[r²SCAN+rVV10] C10H12CuN8S2 [No. 14]: electric field gradient (EFG) Vzz at copper nuclei = -9.10 ×10²¹ V/m², asymmetry parameter η of the Cu EFG tensor = 0.15, unsigned quadrupole coupling constant (QCC) of Cu = 48.4 MHz, highest nuclear quadrupole resonance frequency of copper = 24.3 MHz, electric field gradient (EFG) Vzz at sulfur nuclei = 20.2 ×10²¹ V/m², asymmetry parameter η of the S EFG tensor = 0.10
[r²SCAN+rVV10] CsGdSe2 [No. 166]: electric field gradient (EFG) Vzz at cesium nuclei = -14.5 ×10²¹ V/m², asymmetry parameter η of the Cs EFG tensor = 0.00, unsigned quadrupole coupling constant (QCC) of Cs = 1.20 MHz, highest nuclear quadrupole resonance frequency of cesium = 0.257 MHz, electric field gradient (EFG) Vzz at gadolinium nuclei = 3.56 ×10²¹ V/m², asymmetry parameter η of the Gd EFG tensor = 0.01
[r²SCAN+rVV10] BaScTe3 [No. 12]: electric field gradient (EFG) Vzz at barium nuclei = 9.18 ×10²¹ V/m², asymmetry parameter η of the Ba EFG tensor = 0.80, unsigned quadrupole coupling constant (QCC) of Ba = 52.4 MHz, highest nuclear quadrupole resonance frequency of barium = 28.8 MHz, electric field gradient (EFG) Vzz at scandium nuclei = 2.65 ×10²¹ V/m², asymmetry parameter η of the Sc EFG tensor = 0.48
[r²SCAN] Ba2Pt6CuSi [No. 166]: electric field gradient (EFG) Vzz at barium nuclei = -7.91 ×10²¹ V/m², asymmetry parameter η of the Ba EFG tensor = 0.00, unsigned quadrupole coupling constant (QCC) of Ba = 45.1 MHz, highest nuclear quadrupole resonance frequency of barium = 22.6 MHz, electric field gradient (EFG) Vzz at copper nuclei = 7.23 ×10²¹ V/m², asymmetry parameter η of the Cu EFG tensor = 0.00